Relaxed structures from a DFT study of the reaction Be (adatom) + Ga (top layer) → Be (top layer) + Ga (adatom) (incorporation of an adatom) on clean GaAs(110)

They can include metastable forms and reference structures, such as a clean host or a free molecule. Learned potentials proposed many of the starting structures, and made any amorphous part.

A slab (As30BeGa30H12), relaxed in r2SCAN+rVV10 with the first 24 atoms held:
73
Lattice="11.9806 0 0 0 11.2954 0 0 0 22.5" pbc="T T F"
H 0 0.529 6.033
H 3.994 0.529 6.033
H 7.987 0.529 6.033
H 1.997 3.73 6
H 5.99 3.73 6
H 9.984 3.73 6
H 0 6.176 6.033
H 3.994 6.176 6.033
H 7.987 6.176 6.033
H 1.997 9.378 6
H 5.99 9.378 6
H 9.984 9.378 6
As 0 1.412 7.282
As 3.994 1.412 7.282
As 7.987 1.412 7.282
Ga 1.997 2.824 7.282
Ga 5.99 2.824 7.282
Ga 9.984 2.824 7.282
As 0 7.06 7.282
As 3.994 7.06 7.282
As 7.987 7.06 7.282
Ga 1.997 8.472 7.282
Ga 5.99 8.472 7.282
Ga 9.984 8.472 7.282
Ga 0 5.581 9.249
Ga 3.986 5.569 9.24
Ga 7.994 5.569 9.24
Ga 0 11.224 9.247
Ga 3.991 11.216 9.231
Ga 7.989 11.216 9.231
As 1.989 4.162 9.297
As 5.99 4.172 9.284
As 9.992 4.162 9.297
As 1.992 9.802 9.3
As 5.99 9.802 9.288
As 9.989 9.802 9.3
As 4.004 1.356 11.216
As 7.976 1.356 11.216
Ga 5.99 8.307 11.204
As 0 1.328 11.276
Ga 1.998 2.751 11.278
Ga 5.99 2.806 11.286
Ga 9.982 2.751 11.278
As 0 6.931 11.305
As 3.972 6.935 11.279
As 8.009 6.935 11.279
Ga 1.992 8.375 11.272
Ga 9.989 8.375 11.272
As 5.991 9.782 13.142
Ga 4.033 11.251 13.221
Ga 7.948 11.251 13.222
As 2.034 4.132 13.323
As 9.946 4.131 13.323
As 5.99 4.17 13.318
As 2.021 9.832 13.255
As 9.96 9.832 13.255
Ga 0 11.21 13.303
Ga 0 5.532 13.382
Ga 4.032 5.614 13.386
Ga 7.949 5.614 13.386
Be 5.99 2.486 14.671
Ga 2.006 8 14.83
Ga 9.974 8 14.83
Ga 1.988 2.254 14.874
Ga 9.989 2.253 14.874
Ga 5.99 8.225 15.05
As 4.23 1.296 15.296
As 7.749 1.295 15.297
As -0.001 1.031 15.533
As 0 6.82 15.486
As 4.009 6.868 15.519
As 7.971 6.868 15.519
Ga 5.985 10.692 16.064

A slab (As30BeGa30H12), relaxed in r2SCAN+rVV10 with the first 24 atoms held:
73
Lattice="11.9806 0 0 0 11.2954 0 0 0 22.5" pbc="T T F"
H 0 0.529 6.033
H 3.994 0.529 6.033
H 7.987 0.529 6.033
H 1.997 3.73 6
H 5.99 3.73 6
H 9.984 3.73 6
H 0 6.176 6.033
H 3.994 6.176 6.033
H 7.987 6.176 6.033
H 1.997 9.378 6
H 5.99 9.378 6
H 9.984 9.378 6
As 0 1.412 7.282
As 3.994 1.412 7.282
As 7.987 1.412 7.282
Ga 1.997 2.824 7.282
Ga 5.99 2.824 7.282
Ga 9.984 2.824 7.282
As 0 7.06 7.282
As 3.994 7.06 7.282
As 7.987 7.06 7.282
Ga 1.997 8.472 7.282
Ga 5.99 8.472 7.282
Ga 9.984 8.472 7.282
Ga 4.012 5.568 9.24
Ga 7.983 5.579 9.248
Ga 11.967 5.571 9.241
Ga 3.999 11.215 9.23
Ga 7.986 11.232 9.248
Ga 11.976 11.213 9.238
As 1.996 4.179 9.277
As 5.999 4.154 9.304
As 9.975 4.16 9.297
As 1.999 9.803 9.29
As 5.999 9.804 9.297
As 9.973 9.804 9.298
As 11.977 1.343 11.24
As 4.002 1.361 11.213
Ga 1.993 2.766 11.241
Ga 2.009 8.311 11.208
As 7.981 1.326 11.273
Ga 6.003 2.78 11.317
Ga 9.973 2.752 11.28
As 4.025 6.933 11.279
As 7.983 6.916 11.309
As 11.954 6.959 11.269
Ga 6.006 8.371 11.261
Ga 9.959 8.381 11.271
As 2.001 9.799 13.146
As 1.999 4.267 13.203
As 5.989 9.823 13.244
Ga 0.008 11.221 13.247
Ga 3.99 11.241 13.202
As 10.007 4.139 13.318
As 9.967 9.836 13.253
Ga 7.968 11.267 13.347
As 5.968 4.035 13.42
Ga 7.945 5.502 13.385
Ga 4.063 5.593 13.378
Ga 11.964 5.65 13.374
Ga 1.975 2.444 14.72
Be 6.06 2.303 14.812
Ga 5.999 8.001 14.828
Ga 9.977 8.009 14.828
Ga 9.86 2.266 14.873
Ga 2.01 8.177 14.986
As 3.997 1.27 15.312
As 0.07 1.156 15.418
As 7.835 1.148 15.491
As 7.99 6.81 15.488
As 0.013 6.878 15.516
As 3.995 6.856 15.508
Ga 2.317 10.659 16.064

A slab (As30BeGa30H12), relaxed in r2SCAN+rVV10 with the first 24 atoms held:
73
Lattice="11.9806 0 0 0 11.2954 0 0 0 22.5" pbc="T T F"
H 0 0.529 6.033
H 3.994 0.529 6.033
H 7.987 0.529 6.033
H 1.997 3.73 6
H 5.99 3.73 6
H 9.984 3.73 6
H 0 6.176 6.033
H 3.994 6.176 6.033
H 7.987 6.176 6.033
H 1.997 9.378 6
H 5.99 9.378 6
H 9.984 9.378 6
As 0 1.412 7.282
As 3.994 1.412 7.282
As 7.987 1.412 7.282
Ga 1.997 2.824 7.282
Ga 5.99 2.824 7.282
Ga 9.984 2.824 7.282
As 0 7.06 7.282
As 3.994 7.06 7.282
As 7.987 7.06 7.282
Ga 1.997 8.472 7.282
Ga 5.99 8.472 7.282
Ga 9.984 8.472 7.282
Ga 0 5.576 9.244
Ga 3.993 5.566 9.234
Ga 7.988 5.566 9.234
Ga 0 11.226 9.248
Ga 3.987 11.224 9.241
Ga 7.994 11.223 9.241
As 1.992 4.157 9.297
As 5.99 4.153 9.303
As 9.989 4.157 9.297
As 1.994 9.809 9.294
As 5.99 9.821 9.279
As 9.986 9.809 9.294
As 3.998 6.975 11.244
As 7.983 6.975 11.244
Ga 5.99 8.402 11.241
As 0 1.295 11.29
As 3.978 1.303 11.268
As 8.003 1.303 11.268
Ga 1.991 2.734 11.269
Ga 5.99 2.692 11.254
Ga 9.99 2.734 11.269
As 0 6.977 11.269
Ga 2.001 8.396 11.271
Ga 9.98 8.396 11.271
Ga 4.026 5.538 13.24
Ga 7.955 5.538 13.241
As 5.99 9.883 13.208
As 5.99 4.075 13.29
As 1.998 4.163 13.267
As 9.982 4.163 13.267
Ga 0 5.568 13.298
As 2.027 9.815 13.286
As 9.953 9.814 13.286
Ga 4.003 0.017 13.396
Ga 7.978 0.016 13.396
Ga 0 11.216 13.374
Ga 5.991 8.069 14.743
Ga 2.05 2.314 14.846
Ga 9.93 2.315 14.847
Be 5.99 2.396 14.784
Ga 1.954 7.957 14.824
Ga 10.026 7.957 14.824
As 4.05 6.805 15.405
As 7.93 6.804 15.406
As 0 1.169 15.491
As 4.141 1.302 15.458
As 7.839 1.301 15.458
As 0 6.723 15.509
Ga 5.986 4.755 16.145

A slab (As30BeGa30H12), relaxed in r2SCAN+rVV10 with the first 24 atoms held:
73
Lattice="11.9806 0 0 0 11.2954 0 0 0 22.5" pbc="T T F"
H 0 0.529 6.033
H 3.994 0.529 6.033
H 7.987 0.529 6.033
H 1.997 3.73 6
H 5.99 3.73 6
H 9.984 3.73 6
H 0 6.176 6.033
H 3.994 6.176 6.033
H 7.987 6.176 6.033
H 1.997 9.378 6
H 5.99 9.378 6
H 9.984 9.378 6
As 0 1.412 7.282
As 3.994 1.412 7.282
As 7.987 1.412 7.282
Ga 1.997 2.824 7.282
Ga 5.99 2.824 7.282
Ga 9.984 2.824 7.282
As 0 7.06 7.282
As 3.994 7.06 7.282
As 7.987 7.06 7.282
Ga 1.997 8.472 7.282
Ga 5.99 8.472 7.282
Ga 9.984 8.472 7.282
Ga 0.005 5.566 9.234
Ga 3.999 5.574 9.242
Ga 7.978 5.563 9.232
Ga 0.01 11.219 9.243
Ga 3.995 11.234 9.249
Ga 7.975 11.225 9.242
As 5.984 4.149 9.307
As 2.004 4.157 9.299
As 9.983 4.157 9.294
As 2.007 9.809 9.295
As 5.983 9.81 9.293
As 9.981 9.824 9.278
Ga 9.976 2.674 11.222
As 0 6.996 11.234
As 7.984 6.977 11.24
Ga 9.975 8.409 11.241
As 0.025 1.309 11.27
As 4 1.29 11.292
As 7.954 1.307 11.267
Ga 2.017 2.736 11.273
Ga 5.975 2.757 11.31
As 3.999 6.955 11.28
Ga 2.013 8.393 11.27
Ga 5.985 8.389 11.263
As 9.982 4.14 13.194
Ga 7.949 5.523 13.222
Ga 11.973 5.565 13.225
As 9.964 9.925 13.191
As 1.994 4.163 13.275
Ga 4.034 5.519 13.303
As 1.998 9.808 13.289
As 6.009 9.801 13.28
Ga 7.951 0.039 13.404
As 5.995 4.074 13.371
Ga 0.017 11.282 13.368
Ga 4.013 11.256 13.414
Ga 9.982 8.115 14.711
Be 5.992 2.371 14.788
Ga 2.057 7.952 14.83
Ga 5.912 7.961 14.834
Ga 2.074 2.31 14.855
Ga 9.928 2.385 14.95
As 4.15 1.268 15.448
As 8.059 6.836 15.375
As 11.896 6.827 15.392
As 0.011 1.195 15.508
As 7.837 1.297 15.474
As 3.988 6.693 15.523
Ga 9.913 4.916 16.106
